Task: estimate the AM05 result for a neutral H interstitial in Ca2Pt7CuP3 [I-4m2] (26-atom cell, from the pure elements) (remark: doubtful: it includes the strain energy of another functional's geometry).
Answer: defect formation energy 0.35 eV

Q: What does HSE06 give for a neutral Al vacancy in Al2Se3 [I41md] (30-atom cell, Al-rich) (remark: doubtful: it includes the strain energy of another functional's geometry)?
A: The defect formation energy is 3.93 eV.

Q: What does r2SCAN+rVV10 give for neutral Co on the Ni site (CoNi) in FeCoNi4S8 [I-4m2, #119] (supercell size: 28 atoms, reference: pure elements)?
A: The defect formation energy is -0.12 eV.

Q: What does r2SCAN+D3(BJ) give for a neutral In vacancy (site 2 of 3) in In3Ga5TeSe7 [P3m1] (48-atom cell, from the pure elements)?
A: The defect formation energy is 2.40 eV.

Q: What does MACE-MPA-0 (machine-learned potential) give for neutral Se on the Sc site (SeSc) in YScSe2 [P4/mmm, #123] (supercell size: 32 atoms, reference: pure elements)?
A: The defect formation energy is 0.94 eV.

Q: What does LDA give for neutral Cu on the Si site (CuSi) (4-fold site) in Ca2Cu4ZnSi3 [P-4m2, #115] (supercell size: 30 atoms, reference: pure elements) (remark: doubtful: it includes the strain energy of another functional's geometry)?
A: The defect formation energy is 1.18 eV.

Q: What does WC give for a neutral vacancy on the Na sublattice (VNa) (9-fold site) in Na4CdAs2 [R-3m, #166] (supercell size: 28 atoms, reference: pure elements) (remark: doubtful: it includes the strain energy of another functional's geometry)?
A: The defect formation energy is 1.75 eV.

Task: estimate the r²SCAN result for a neutral vacancy on the Po sublattice (VPo) in BaCdOPo [P63mc, #186] (supercell size: 32 atoms, reference: pure elements).
Answer: defect formation energy 2.05 eV

Task: estimate the r²SCAN result for a neutral vacancy on the Ta sublattice (VTa) in Ti4TaC4 [I4/m, #87] (supercell size: 36 atoms, reference: pure elements).
Answer: defect formation energy 4.63 eV

Q: What does vdW-DF-cx give for a neutral vacancy on the Zn sublattice (VZn) (next to 10 Ag) in LaAg9Zn3 [P-1, #2] (supercell size: 26 atoms, reference: pure elements) (remark: doubtful: it includes the strain energy of another functional's geometry)?
A: The defect formation energy is 1.29 eV.

Q: What does PBEsol give for the neutral Cd self-interstitial (Cd_{i}) in CdPo (cadmium polonide) [F-43m, #216] (32-atom host supercell, Cd-rich regime)?
A: The defect formation energy is 1.29 eV.

Q: What does HSE06 give for a neutral Ar interstitial (Ar_{i}) in SrPt3P [C2/m, #12] (supercell size: 30 atoms, reference: pure elements) (remark: doubtful: it includes the strain energy of another functional's geometry)?
A: The defect formation energy is 4.94 eV.